Computed values

* NiSi [Pnma], 0.2 at.% excess Ni: PBEsol + dilute-defect thermodynamics (remark: the same calculation in r2SCAN missed its lab check on diffusion in compounds; a lower path may exist) Q_eff for Ni vacancy-mediated diffusion, ∥ b, 300 °C (E_f + E_m) 4.20 eV, Q_eff ∥ b (300 °C, Si antisite-vacancy pair, formation + migration) 8.08 eV